Simulation summary

Crystal, Space group, Method, Heat of formation [eV per atom]
BaPd2P2, I4/mmm, r2SCAN+rVV10, -0.84